Relaxed structures from a DFT study of F on Te's site in Bi3SbTe6 (R-3m)

They can include metastable forms and reference structures, such as a clean host or a free molecule. Learned potentials proposed many of the starting structures, and made any amorphous part.

A periodic cell (Bi18FSb6Te35, net moment 1 μB), relaxed in HSE06:
60
Lattice="-4.3691 -2.5225 -10.4233 8.7383 5.045 -10.4233 0 -15.1351 0" pbc="T T T"
F 4.354 -12.612 -19.597
Sb 4.342 -7.549 -18.84
Bi 4.339 0.11 -18.757
Te 2.237 -6.292 -17.167
Te 2.08 -13.928 -17.051
Te 4.371 -9.97 -17.054
Te 4.347 -2.419 -17.136
Te 6.468 -8.781 -14.25
Te 4.423 -12.572 -14.195
Te -0.079 -4.986 -14.163
Te 0.021 -12.662 -14.126
Te 2.217 -8.766 -14.119
Te 4.332 -5.101 -14.121
Te 6.616 -1.252 -14.122
Te 2.147 -1.206 -14.127
Bi 6.634 -11.297 -12.602
Bi -0.036 -7.512 -12.45
Bi 6.577 -3.83 -12.453
Bi -2.3 -3.669 -12.53
Sb 0.032 -15.11 -12.433
Bi -2.197 -11.391 -12.444
Bi 2.232 -11.309 -12.446
Sb 4.376 -7.552 -12.446
Bi 2.135 -3.762 -12.444
Bi 4.423 0.033 -12.447
Te 6.589 -6.352 -10.453
Te -2.216 -6.242 -10.453
Te -2.23 -13.924 -10.447
Te 2.175 -13.871 -10.436
Te -0.008 -10.085 -10.438
Te 4.43 -10.092 -10.444
Te 2.187 -6.309 -10.44
Te -0.075 -2.526 -10.446
Te 4.363 -2.52 -10.441
Te 6.575 1.327 -10.443
Bi -0.072 -12.652 -8.433
Sb 4.323 -12.631 -8.415
Bi 2.22 -8.853 -8.44
Bi -2.218 -8.76 -8.438
Sb -0.004 -5.065 -8.416
Bi 4.404 -5.096 -8.44
Bi 2.107 -1.293 -8.435
Bi 6.543 -1.206 -8.442
Bi -2.3 -16.454 -8.323
Bi 6.628 -8.896 -8.333
Te -2.26 -11.333 -6.766
Te 2.155 -3.847 -6.763
Te -0.099 -15.184 -6.693
Te 2.197 -11.402 -6.745
Te 4.439 -7.624 -6.71
Te 0.032 -7.516 -6.742
Te 4.325 0.049 -6.745
Te -2.09 -3.832 -6.634
Te 2.282 -13.809 -3.816
Te -0.008 -2.61 -3.829
Te 0.006 -10.175 -3.74
Te 2.111 -6.297 -3.699
Bi 0.035 -12.757 -2.106
Sb 0.009 -5.035 -2.023
Te -0.008 -7.552 -0.016

A periodic cell (Bi18FSb6Te35, charge -1), relaxed in HSE06:
60
Lattice="-4.3691 -2.5225 -10.4233 8.7383 5.045 -10.4233 0 -15.1351 0" pbc="T T T"
F 4.352 -12.616 -19.545
Sb 4.34 -7.54 -18.826
Bi 4.346 0.086 -18.73
Te 2.254 -6.303 -17.155
Te 4.351 -2.441 -17.126
Te 2.075 -13.929 -17.034
Te 4.379 -9.951 -17.05
Te 4.383 -12.595 -14.195
Te 6.512 -8.795 -14.246
Te -0.023 -5.014 -14.215
Te 0.017 -12.673 -14.129
Te 2.248 -8.771 -14.121
Te 4.363 -5.118 -14.135
Te 2.136 -1.205 -14.132
Te 6.629 -1.224 -14.121
Bi 6.621 -11.305 -12.622
Bi -2.248 -11.407 -12.506
Bi -0.025 -7.454 -12.52
Bi 2.093 -3.801 -12.512
Bi 6.627 -3.848 -12.515
Sb 0.034 -15.11 -12.395
Bi 2.214 -11.304 -12.439
Sb 4.395 -7.547 -12.429
Bi -2.592 -3.439 -12.402
Bi 4.419 0.015 -12.44
Te -2.228 -13.935 -10.458
Te 6.616 -6.363 -10.454
Te 2.207 -6.311 -10.452
Te -2.209 -6.211 -10.456
Te -0.083 -2.521 -10.456
Te 2.178 -13.87 -10.435
Te -0.008 -10.086 -10.416
Te 4.428 -10.088 -10.43
Te 4.362 -2.52 -10.418
Te 6.58 1.323 -10.43
Bi -0.091 -12.634 -8.465
Bi 2.191 -8.86 -8.464
Bi -2.208 -8.736 -8.474
Bi 4.43 -5.1 -8.475
Bi 2.11 -1.318 -8.466
Bi 6.52 -1.23 -8.464
Sb 4.32 -12.633 -8.384
Sb 0.004 -5.073 -8.403
Bi -2.271 -16.438 -8.314
Bi 6.613 -8.882 -8.308
Te -2.253 -11.319 -6.766
Te 2.172 -3.848 -6.765
Te -0.084 -15.176 -6.695
Te 2.192 -11.394 -6.742
Te 4.427 -7.613 -6.704
Te 0.032 -7.497 -6.732
Te 4.328 0.04 -6.743
Te -2.064 -3.833 -6.628
Te 2.299 -13.803 -3.825
Te 0.006 -10.118 -3.784
Te 0.003 -2.561 -3.819
Te 2.112 -6.264 -3.712
Bi 0.088 -13.095 -1.994
Sb 0.025 -5.02 -2.003
Te 0 -7.535 -0.028

A periodic cell (Bi18FSb6Te35, charge +3), relaxed in HSE06:
60
Lattice="-4.3691 -2.5225 -10.4233 8.7383 5.045 -10.4233 0 -15.1351 0" pbc="T T T"
Te 4.377 -5.105 -20.781
Sb 4.42 -7.395 -18.721
Bi 4.319 -0.07 -18.721
Te 2.268 -6.272 -17.117
Te 4.369 -2.465 -17.077
Te 2.025 1.158 -17.099
Te 4.736 -9.777 -16.593
Te 6.234 -8.904 -14.492
Te 0.022 -12.684 -14.168
Te 4.406 2.481 -14.184
Te 2.139 -8.743 -14.1
Te 4.291 -5.085 -14.1
Te -0.13 -4.974 -14.116
Te 6.623 -1.285 -14.11
Te 2.146 -1.228 -14.149
Bi 2.157 -11.386 -12.558
Bi 6.633 3.748 -12.569
Bi -2.319 -3.702 -12.494
Bi 4.388 -0.012 -12.453
Bi -2.173 -11.343 -12.448
Bi -0.086 -7.503 -12.413
Sb 4.225 -7.489 -12.436
Bi 6.558 -3.844 -12.427
Bi 2.105 -3.737 -12.422
Sb 0.069 -0.01 -12.41
Te -2.242 -13.968 -10.495
Te 2.151 -13.89 -10.444
Te 0.013 -10.104 -10.39
Te 4.437 -10.095 -10.353
Te 6.571 -6.353 -10.408
Te 2.207 -6.312 -10.431
Te -2.226 -6.243 -10.412
Te -0.091 -2.493 -10.374
Te 4.383 -2.544 -10.405
Te 6.573 1.307 -10.437
Bi 6.299 -8.916 -8.478
Bi -2.159 -8.748 -8.454
Bi 0.047 -12.572 -8.356
Bi 2.124 -8.816 -8.402
Bi 4.427 -5.056 -8.43
Sb -0.005 -5.023 -8.364
Bi 2.201 -1.316 -8.424
Bi 6.533 -1.241 -8.425
Sb 4.339 2.436 -8.363
Bi -2.025 -1.228 -8.115
Te 2.207 -11.408 -6.682
Te -2.191 -11.243 -6.706
Te 4.393 -7.625 -6.682
Te 0.026 -7.485 -6.691
Te 2.168 -3.849 -6.72
Te 4.35 0.02 -6.684
Te -2.083 -3.842 -6.617
Te 0.11 -0.019 -6.577
Te -0.01 -2.684 -3.796
Te 2.303 1.321 -3.777
Te 0.05 -10.153 -3.715
Te 2.117 -6.3 -3.71
Bi 0.207 -12.587 -1.987
Sb -0.006 -5.052 -2.025
F -0.127 -15.179 -1.255

A periodic cell (Bi18FSb6Te35, charge +2, net moment 1 μB), relaxed in HSE06:
60
Lattice="-4.3691 -2.5225 -10.4233 8.7383 5.045 -10.4233 0 -15.1351 0" pbc="T T T"
Bi 4.364 0.027 -18.852
Sb 4.353 -7.553 -18.825
Te 4.375 -10.025 -17.14
Te 2.25 -6.31 -17.125
Te 4.364 -2.386 -17.147
Te 2.105 1.215 -17.147
Te 0.031 -12.686 -14.136
Te 2.238 -8.774 -14.146
Te 6.495 -8.799 -14.135
Te 4.342 -5.106 -14.15
Te -0.114 -4.973 -14.125
Te 2.139 -1.2 -14.135
Te 6.63 -1.245 -14.147
Te 4.505 2.599 -14.109
Sb 4.364 -7.549 -12.454
Bi -2.178 -11.365 -12.444
Bi 2.218 -11.316 -12.443
Bi -0.011 -7.559 -12.449
Bi -2.197 -3.764 -12.416
Bi 2.179 -3.772 -12.443
Bi 6.559 -3.8 -12.449
Sb 0.037 0.021 -12.435
Bi 4.418 0.008 -12.443
Bi 6.606 3.815 -12.409
F -4.348 -17.625 -10.398
Te -2.182 -13.879 -10.435
Te -0.002 -10.086 -10.427
Te 4.374 -10.093 -10.419
Te -2.186 -6.306 -10.427
Te 2.184 -6.306 -10.425
Te 6.554 -6.308 -10.425
Te -0.002 -2.521 -10.435
Te 4.373 -2.528 -10.426
Te 2.189 1.263 -10.424
Te 6.555 1.266 -10.418
Bi -2.252 -1.299 -8.461
Bi -0.049 -12.627 -8.406
Bi -2.187 -8.815 -8.401
Bi 2.192 -8.842 -8.408
Bi 6.575 -8.848 -8.433
Sb 0.004 -5.068 -8.401
Bi 4.38 -5.055 -8.399
Bi 2.148 -1.297 -8.408
Bi 6.546 -1.25 -8.409
Sb 4.337 2.503 -8.424
Te -0.146 -0.085 -6.755
Te -2.26 -11.371 -6.708
Te 2.235 -11.417 -6.722
Te 4.487 -7.64 -6.726
Te 0.03 -7.511 -6.701
Te -2.123 -3.81 -6.716
Te 2.129 -3.839 -6.708
Te 4.338 0.076 -6.721
Te 0.006 -10.236 -3.697
Te 2.119 -6.302 -3.727
Te -0.003 -2.589 -3.713
Te 2.268 1.308 -3.698
Bi 0.011 -12.645 -1.982
Sb 0.015 -5.059 -2.031
Te 0.001 -7.569 -0.002

A periodic cell (Bi18FSb6Te35, charge +1), relaxed in DD-RSH-CAM:
60
Lattice="-4.3691 -2.5225 -10.4233 8.7383 5.045 -10.4233 0 -15.1351 0" pbc="T T T"
Te 4.368 -5.048 -20.842
Sb 4.353 -7.57 -18.814
Bi 4.341 -0.08 -18.671
Te 2.248 -6.308 -17.116
Te 2.082 -13.93 -17.031
Te 4.371 -9.979 -17.01
Te 4.357 -2.499 -17.023
Te 4.459 -12.555 -14.196
Te 6.449 -8.772 -14.245
Te -0.091 -4.981 -14.169
Te 0.035 -12.668 -14.142
Te 2.219 -8.755 -14.128
Te 4.326 -5.101 -14.131
Te 6.63 -1.264 -14.129
Te 2.151 -1.2 -14.142
Bi 2.252 -11.321 -12.459
Bi -2.286 -3.713 -12.53
Bi 4.425 0.05 -12.458
Bi 6.687 3.86 -12.536
Bi -2.178 -11.395 -12.43
Bi -0.033 -7.519 -12.438
Sb 4.365 -7.549 -12.418
Bi 2.138 -3.754 -12.436
Bi 6.569 -3.828 -12.435
Sb 0.045 0.027 -12.412
Te -2.21 -13.926 -10.406
Te 2.182 -13.873 -10.423
Te -0.001 -10.095 -10.399
Te 4.427 -10.084 -10.402
Te -2.219 -6.266 -10.406
Te 2.177 -6.3 -10.416
Te 6.57 -6.349 -10.403
Te -0.064 -2.514 -10.405
Te 4.36 -2.516 -10.401
Te 6.582 1.311 -10.402
Bi -0.046 -12.612 -8.402
Bi 2.18 -8.853 -8.409
Bi -2.184 -8.812 -8.418
Sb -0.014 -5.052 -8.39
Bi 4.381 -5.046 -8.417
Bi 2.153 -1.296 -8.406
Bi 6.525 -1.249 -8.412
Sb 4.339 2.507 -8.389
Bi -2.132 -16.361 -8.205
Bi 6.466 -8.807 -8.247
Te -2.256 -11.352 -6.699
Te 2.213 -11.393 -6.683
Te 0.026 -7.507 -6.693
Te 2.144 -3.84 -6.7
Te 4.343 0.05 -6.685
Te -0.021 -15.144 -6.566
Te 4.381 -7.582 -6.596
Te -2.094 -3.832 -6.587
Te 2.277 -13.817 -3.818
Te -0.01 -2.641 -3.83
Te 0.009 -10.191 -3.744
Te 2.112 -6.31 -3.709
Bi 0.016 -12.707 -2.112
Sb 0.01 -5.055 -1.999
F -0.037 -0.06 -1.222

A periodic cell (Bi18FSb6Te35, net moment 1 μB), relaxed in DD-RSH-CAM:
60
Lattice="-4.3691 -2.5225 -10.4233 8.7383 5.045 -10.4233 0 -15.1351 0" pbc="T T T"
F 4.356 -12.611 -19.571
Sb 4.343 -7.549 -18.834
Bi 4.34 0.114 -18.751
Te 2.234 -6.289 -17.137
Te 4.347 -2.411 -17.106
Te 2.087 -13.924 -17.023
Te 4.372 -9.974 -17.027
Te 6.465 -8.78 -14.281
Te 0.02 -12.66 -14.153
Te 4.421 -12.574 -14.232
Te -0.082 -4.984 -14.201
Te 2.15 -1.208 -14.154
Te 2.213 -8.766 -14.147
Te 4.33 -5.099 -14.149
Te 6.614 -1.255 -14.149
Bi 6.637 -11.295 -12.61
Bi -2.2 -11.391 -12.453
Bi 2.234 -11.31 -12.456
Bi -0.036 -7.51 -12.46
Bi 2.133 -3.764 -12.453
Bi 6.579 -3.831 -12.462
Bi -2.301 -3.672 -12.538
Bi 4.422 0.036 -12.456
Sb 0.032 -15.111 -12.437
Sb 4.375 -7.552 -12.45
Te 6.59 -6.353 -10.454
Te -2.216 -6.24 -10.454
Te -2.233 -13.928 -10.447
Te 2.175 -13.871 -10.436
Te -0.008 -10.085 -10.438
Te 4.434 -10.092 -10.444
Te 2.187 -6.309 -10.44
Te -0.079 -2.526 -10.446
Te 4.363 -2.52 -10.442
Te 6.577 1.331 -10.444
Bi -0.072 -12.653 -8.424
Sb 4.326 -12.629 -8.41
Bi 2.222 -8.852 -8.431
Bi -2.219 -8.759 -8.429
Sb -0.004 -5.065 -8.41
Bi 4.405 -5.098 -8.431
Bi 2.106 -1.292 -8.425
Bi 6.545 -1.205 -8.432
Bi -2.3 -16.454 -8.314
Bi 6.632 -8.898 -8.326
Te -0.103 -15.186 -6.662
Te 2.194 -11.4 -6.717
Te -2.257 -11.329 -6.738
Te 4.446 -7.628 -6.68
Te 0.033 -7.52 -6.712
Te 2.16 -3.847 -6.736
Te 4.325 0.046 -6.718
Te -2.092 -3.829 -6.606
Te -0.009 -2.612 -3.859
Te 2.281 -13.809 -3.845
Te 0.007 -10.179 -3.778
Te 2.112 -6.3 -3.726
Bi 0.032 -12.757 -2.114
Sb 0.008 -5.035 -2.027
Te -0.008 -7.553 -0.016

A periodic cell (Bi18FSb6Te35, charge -1), relaxed in DD-RSH-CAM:
60
Lattice="-4.3691 -2.5225 -10.4233 8.7383 5.045 -10.4233 0 -15.1351 0" pbc="T T T"
F 4.356 -12.615 -19.519
Sb 4.338 -7.538 -18.824
Bi 4.344 0.096 -18.729
Te 2.236 -6.296 -17.133
Te 4.348 -2.425 -17.101
Te 2.087 -13.926 -17.007
Te 4.38 -9.957 -17.027
Te 6.505 -8.788 -14.273
Te 4.387 -12.594 -14.228
Te 4.356 -5.109 -14.153
Te -0.045 -5.002 -14.242
Te 2.142 -1.204 -14.154
Te 0.017 -12.668 -14.146
Te 2.236 -8.772 -14.143
Te 6.619 -1.231 -14.143
Bi 6.648 -11.289 -12.617
Bi -2.25 -11.408 -12.509
Bi 2.228 -11.311 -12.453
Bi -0.026 -7.452 -12.526
Bi 2.089 -3.798 -12.517
Bi 6.631 -3.849 -12.522
Bi 4.418 0.03 -12.454
Sb 0.03 -15.114 -12.4
Sb 4.392 -7.551 -12.435
Bi -2.568 -3.47 -12.412
Te -2.235 -13.939 -10.455
Te 6.618 -6.367 -10.456
Te 2.2 -6.31 -10.454
Te -2.215 -6.206 -10.457
Te -0.09 -2.524 -10.453
Te 2.181 -13.869 -10.435
Te -0.011 -10.083 -10.424
Te 4.439 -10.09 -10.435
Te 4.364 -2.524 -10.428
Te 6.582 1.333 -10.433
Bi -0.086 -12.639 -8.454
Bi 2.204 -8.855 -8.453
Bi -2.217 -8.738 -8.461
Bi 4.424 -5.105 -8.465
Bi 2.106 -1.313 -8.454
Bi 6.533 -1.224 -8.452
Sb 4.323 -12.628 -8.382
Sb 0.003 -5.073 -8.4
Bi -2.275 -16.443 -8.31
Bi 6.622 -8.89 -8.308
Te -0.091 -15.179 -6.671
Te 2.183 -11.39 -6.719
Te -2.244 -11.312 -6.746
Te 4.438 -7.619 -6.68
Te 0.032 -7.515 -6.711
Te 2.183 -3.849 -6.745
Te 4.329 0.031 -6.724
Te -2.073 -3.831 -6.604
Te 2.293 -13.805 -3.836
Te 0.01 -10.143 -3.812
Te 0.006 -2.572 -3.844
Te 2.118 -6.273 -3.73
Bi 0.071 -13.06 -2.004
Sb 0.02 -5.022 -2.009
Te -0.002 -7.54 -0.03

A periodic cell (Bi18FSb6Te35, charge +3), relaxed in DD-RSH-CAM:
60
Lattice="-4.3691 -2.5225 -10.4233 8.7383 5.045 -10.4233 0 -15.1351 0" pbc="T T T"
Te 4.375 -5.096 -20.797
Sb 4.406 -7.42 -18.743
Bi 4.319 -0.065 -18.693
Te 2.266 -6.285 -17.111
Te 2.027 1.167 -17.051
Te 4.366 -2.474 -17.038
Te 4.696 -9.805 -16.616
Te 6.225 -8.9 -14.528
Te 0.029 -12.681 -14.186
Te -0.116 -4.981 -14.157
Te 2.168 -1.227 -14.174
Te 4.414 2.484 -14.199
Te 2.134 -8.747 -14.113
Te 4.299 -5.101 -14.123
Te 6.624 -1.283 -14.124
Bi 6.654 3.771 -12.589
Bi 2.164 -11.38 -12.548
Bi -2.178 -11.342 -12.46
Bi -2.312 -3.696 -12.524
Bi 4.402 -0.005 -12.453
Bi -0.093 -7.505 -12.424
Sb 4.226 -7.5 -12.428
Bi 6.561 -3.854 -12.433
Bi 2.121 -3.747 -12.445
Sb 0.093 -0.004 -12.416
Te -2.236 -13.975 -10.509
Te 0.005 -10.106 -10.396
Te 6.576 -6.366 -10.404
Te 2.199 -6.313 -10.438
Te -2.239 -6.225 -10.407
Te -0.086 -2.501 -10.372
Te 4.384 -2.546 -10.403
Te 2.16 1.247 -10.435
Te 6.575 1.325 -10.428
Te 4.453 -10.091 -10.322
Bi 6.295 -8.899 -8.401
Bi 2.119 -8.811 -8.384
Bi -2.169 -8.746 -8.444
Bi 4.419 -5.063 -8.427
Sb -0.012 -5.02 -8.353
Bi 2.202 -1.312 -8.406
Bi 6.537 -1.24 -8.416
Bi 0.043 -12.575 -8.338
Sb 4.338 2.442 -8.341
Bi -2.028 -1.24 -8.129
Te -2.206 -11.253 -6.697
Te 0.009 -7.489 -6.66
Te 2.17 -3.849 -6.694
Te 2.203 -11.396 -6.645
Te 4.351 -7.605 -6.619
Te -2.084 -3.836 -6.589
Te 0.099 -0.02 -6.552
Te 4.359 0.014 -6.648
Te 0.045 -10.151 -3.754
Te -0.012 -2.682 -3.818
Te 2.327 1.33 -3.809
Te 2.106 -6.296 -3.739
Bi 0.206 -12.604 -2.019
Sb -0.007 -5.049 -2.014
F -0.101 -15.175 -1.363

A periodic cell (Bi18FSb6Te35, charge +2, net moment 1 μB), relaxed in DD-RSH-CAM:
60
Lattice="-4.3691 -2.5225 -10.4233 8.7383 5.045 -10.4233 0 -15.1351 0" pbc="T T T"
Sb 4.354 -7.551 -18.821
Bi 4.362 0.035 -18.847
Te 4.377 -10.021 -17.111
Te 2.248 -6.306 -17.097
Te 4.364 -2.38 -17.119
Te 2.116 1.222 -17.114
Te 0.033 -12.679 -14.163
Te 2.238 -8.777 -14.172
Te 6.491 -8.8 -14.165
Te 4.34 -5.101 -14.177
Te -0.119 -4.971 -14.155
Te 2.146 -1.202 -14.163
Te 6.628 -1.244 -14.172
Te 4.509 2.601 -14.14
Bi -2.18 -11.368 -12.452
Bi 2.22 -11.32 -12.45
Bi -0.011 -7.558 -12.459
Sb 4.362 -7.548 -12.458
Bi 2.176 -3.771 -12.452
Bi 6.561 -3.8 -12.459
Bi 4.415 0.012 -12.45
Bi -2.203 -3.758 -12.423
Sb 0.033 0.018 -12.442
Bi 6.61 3.817 -12.416
F -4.348 -17.624 -10.397
Te -2.188 -13.882 -10.434
Te 0 -10.09 -10.426
Te 4.379 -10.09 -10.42
Te -2.185 -6.308 -10.427
Te 2.184 -6.306 -10.425
Te 6.553 -6.306 -10.425
Te -0.008 -2.524 -10.434
Te 4.371 -2.525 -10.426
Te 2.188 1.262 -10.425
Te 6.561 1.269 -10.419
Bi -2.255 -1.302 -8.455
Bi -0.046 -12.63 -8.399
Bi 6.58 -8.854 -8.427
Bi -2.188 -8.814 -8.391
Bi 2.196 -8.843 -8.4
Sb 0.006 -5.068 -8.397
Bi 4.379 -5.056 -8.389
Bi 2.146 -1.293 -8.401
Bi 6.548 -1.246 -8.4
Sb 4.339 2.505 -8.415
Te -2.257 -11.371 -6.681
Te 2.226 -11.414 -6.692
Te 4.492 -7.643 -6.697
Te 0.032 -7.515 -6.674
Te -2.119 -3.809 -6.686
Te 2.129 -3.836 -6.681
Te -0.15 -0.087 -6.724
Te 4.336 0.068 -6.692
Te 2.122 -6.306 -3.755
Te 0.006 -10.243 -3.726
Te -0.006 -2.593 -3.743
Te 2.256 1.301 -3.732
Bi 0.012 -12.654 -1.989
Sb 0.015 -5.061 -2.035
Te 0.001 -7.569 -0.002
